Calculated properties

When Cu3Au-type CdPt3 (keeping the MnPt3 lattice) is calculated with DFT-PBE, the bulk modulus is 298 GPa.